We ran MACE-MPA-0 (machine-learned potential) on Ni7Li5 [Pmm2] and found that its volume is 11.8 Å³/atom.